Calculations on Y2TeSe [R3m, No. 160] with DFT-r2SCAN yield a volume of 27.0 Å^3/atom.